At the r2SCAN level, BaRhSn (C2/m) shows a 5p-projected electron count per Sn site in the occupied bands of 3.1 and a centre of gravity of the occupied Sn 5p states with respect to the Fermi energy of -2.07 eV.

At the r2SCAN level, hexagonal LiPrSn (P63mc, #186) shows a 5d-projected electron count per Pr site in the occupied bands of 2.1, a centre of gravity of the occupied Pr 5d states with respect to the Fermi energy of -1.58 eV, a 5s-projected electron count per Sn site in the occupied bands of 1.4, a centre of gravity of the occupied Sn 5s states with respect to the Fermi energy of -6.92 eV, a 5p-projected electron count per Sn site in the occupied bands of 3.4 and a centre of gravity of the occupied Sn 5p states with respect to the Fermi energy of -1.48 eV.

At the r2SCAN level, tetragonal MnNbZr (I4mm, #107) shows a 4d-projected electron count per Zr site in the occupied bands of 3.1, a centre of gravity of the occupied Zr 4d states with respect to the Fermi energy of -1.65 eV, a 4d-projected electron count per Nb site in the occupied bands of 4.4, a centre of gravity of the occupied Nb 4d states with respect to the Fermi energy of -1.86 eV, a 3d-projected electron count per Mn site in the occupied bands of 5.6 and a centre of gravity of the occupied Mn 3d states with respect to the Fermi energy of -2.57 eV.

At the r2SCAN+rVV10 level, trigonal IIrLa (P-3m1, #164) shows a 5p-projected electron count per I site in the occupied bands of 5.3 and a centre of gravity of the occupied I 5p states with respect to the Fermi energy of -3.41 eV.

At the r2SCAN level, tetragonal Rh2SnY (P4/mmm, #123) shows a 5p-projected electron count per Sn site in the occupied bands of 2.7 and a centre of gravity of the occupied Sn 5p states with respect to the Fermi energy of -3.89 eV.

According to r2SCAN, Sc6Cu5Ga (Cmmm) has a 3d-projected electron count per Sc site in the occupied bands of 1.9, a centre of gravity of the occupied Sc 3d states with respect to the Fermi energy of -1.92 eV, a 3d-projected electron count per Cu site in the occupied bands of 9.7, a centre of gravity of the occupied Cu 3d states with respect to the Fermi energy of -3.34 eV, a 4s-projected electron count per Ga site in the occupied bands of 1.3 and a centre of gravity of the occupied Ga 4s states with respect to the Fermi energy of -6.61 eV.

According to r2SCAN, monoclinic F8PdZn2 (C2/m, #12) has a 3d-projected electron count per Zn site in the occupied bands of 9.9, a zinc 3d band centre (filled states only, valence band top at zero) of -3.31 eV, a 4d-projected electron count per Pd site in the occupied bands of 7.5, a palladium 4d band centre (filled states only, valence band top at zero) of -3.41 eV, a 2p-projected electron count per F site in the occupied bands of 5.6 and a fluorine 2p band centre (filled states only, valence band top at zero) of -2.81 eV.

According to r2SCAN+rVV10, orthorhombic GeLa7P5 (Cmcm, #63) has a 5d-projected electron count per La site in the occupied bands of 2.0, a 4f-projected electron count per La site in the occupied bands of 0.1, a centre of gravity of the occupied La 4f states with respect to the Fermi energy of -1.86 eV, a 4s-projected electron count per Ge site in the occupied bands of 1.4, a centre of gravity of the occupied Ge 4s states with respect to the Fermi energy of -7.51 eV and a 4p-projected electron count per Ge site in the occupied bands of 3.1.

At the r2SCAN level, hexagonal AsN3Ti4 (P63/mmc, #194) shows a 2p-projected electron count per N site in the occupied bands of 4.2 and a centre of gravity of the occupied N 2p states with respect to the Fermi energy of -5.45 eV.

According to r2SCAN, hexagonal Ag2BiS6V3 (P-62m, #189) has a 3d-projected electron count per V site in the occupied bands of 3.9, a centre of gravity of the occupied V 3d states with respect to the Fermi energy of -2.44 eV, a 3p-projected electron count per S site in the occupied bands of 4.5 and a centre of gravity of the occupied S 3p states with respect to the Fermi energy of -3.84 eV.

At the r2SCAN level, orthorhombic GaLuPd (Pnma, #62) shows a 5d-projected electron count per Lu site in the occupied bands of 2.0, a centre of gravity of the occupied Lu 5d states with respect to the Fermi energy of -2.77 eV, a 4f-projected electron count per Lu site in the occupied bands of 14, a centre of gravity of the occupied Lu 4f states with respect to the Fermi energy of -5.13 eV, a 4d-projected electron count per Pd site in the occupied bands of 9.2 and a centre of gravity of the occupied Pd 4d states with respect to the Fermi energy of -3.68 eV.

At the r2SCAN+rVV10 level, orthorhombic BiMoTi (Cmcm, #63) shows a 3d-projected electron count per Ti site in the occupied bands of 2.9, a centre of gravity of the occupied Ti 3d states with respect to the Fermi energy of -1.70 eV, a 4d-projected electron count per Mo site in the occupied bands of 5.3, a centre of gravity of the occupied Mo 4d states with respect to the Fermi energy of -2.31 eV, a 6s-projected electron count per Bi site in the occupied bands of 1.8 and a centre of gravity of the occupied Bi 6s states with respect to the Fermi energy of -10.87 eV.

According to r2SCAN, monoclinic IrLa6NPt2 (P21/c, #14) has a 5d-projected electron count per Pt site in the occupied bands of 8.9, a centre of gravity of the occupied Pt 5d states with respect to the Fermi energy of -3.43 eV, a 2p-projected electron count per N site in the occupied bands of 4.0 and a centre of gravity of the occupied N 2p states with respect to the Fermi energy of -2.91 eV.

At the r2SCAN+rVV10 level, orthorhombic BiCsRbTl (Imm2, #44) shows a 5p-projected electron count per Cs site in the occupied bands of 5.9, a centre of gravity of the occupied Cs 5p states with respect to the Fermi energy of -10.16 eV, a 4p-projected electron count per Rb site in the occupied bands of 6.0, a centre of gravity of the occupied Rb 4p states with respect to the Fermi energy of -13.10 eV, a 6s-projected electron count per Tl site in the occupied bands of 1.7 and a centre of gravity of the occupied Tl 6s states with respect to the Fermi energy of -6.26 eV.

At the r2SCAN+rVV10 level, rhombohedral PSb2Sn4 (R-3m, #166) shows a 5s-projected electron count per Sn site in the occupied bands of 1.6, a centre of gravity of the occupied Sn 5s states with respect to the Fermi energy of -6.65 eV, a 5p-projected electron count per Sn site in the occupied bands of 2.2, a centre of gravity of the occupied Sn 5p states with respect to the Fermi energy of -3.61 eV, a 5s-projected electron count per Sb site in the occupied bands of 1.6 and a centre of gravity of the occupied Sb 5s states with respect to the Fermi energy of -9.21 eV.

At the r2SCAN level, tetragonal As3CuPd4Y2 (P-4m2, #115) shows a 4s-projected electron count per As site in the occupied bands of 1.6, a centre of gravity of the occupied As 4s states with respect to the Fermi energy of -12.03 eV, a 4p-projected electron count per As site in the occupied bands of 3.8 and a centre of gravity of the occupied As 4p states with respect to the Fermi energy of -4.15 eV.